Formula	Space group	Case	Functional	Remark	Result
ordered PtS<sub>0.5</sub>Se<sub>1.5</sub>	Cm, #8	2D form, 2 layers thick	r2SCAN+rVV10	doubtful	electron affinity χ 4.99 eV
TaHfSe<sub>4</sub>	P-3m1, #164	-	r2SCAN+rVV10	-	density of electronic states g(E) within roughly 0.4 eV on either side of the Fermi level 0.320 states/eV per atom
Mo<sub>2</sub>Nb (10-10) surface	P-3m1, #164	11.6 Å thick	PBEsol	-	electron work function 4.06 eV
CoNiAl2	Pmma	(100) surface, 6.1 Å film	r²SCAN	doubtful: it includes the strain energy of another functional's geometry	γ<sub>surf</sub> 2.00 J/m^2